Computed values

* molybdenum (Mo) (Im-3m, cubic), isolated [111] nanowire with a diameter of 0.86 nm, made, 10 atoms/cell: DFT-r2SCAN (remark: this method missed its lab check on elements' work functions; magnetic here, unlike the bulk, perhaps spuriously) WF 4.01 eV
* C5H5 adsorbed on Ru(10-11), A = 0.93 nm²: rev-vdW-DF2 (remark: a forced packing, past saturation) work function for an areal density of 4.3 adsorbates per nm² 3.72 eV, layer-averaged Bader charge of the adsorbates at a surface density of 4.3 nm⁻² -0.54 e
* copper (Cu) (Fm-3m, cubic), unsupported (110) film with a thickness of 0.88 nm, made, 7 monolayers: RPBE on rescaled r²SCAN geometries (remark: this method missed its lab check on elements' work functions) WF 4.15 eV
* CH3 adlayer on the Ir(211) surface, A = 1.09 nm²: rev-vdW-DF2 (remark: the surface itself rearranges; at best metastable in rev-vdW-DF2; a forced packing, past saturation) work function for an areal density of 13.7 adsorbates per nm² 4.57 eV, layer-averaged Bader charge of the adsorbates at a surface density of 13.7 nm⁻² -0.15 e
* ruthenium aluminide (RuAl) (Pm-3m, cubic), unsupported (110) film with a thickness of 0.21 nm, made, thickness of 1 atomic plane: RPBE on rescaled r²SCAN geometries (remark: this method missed its lab check on elements' work functions) WF 4.57 eV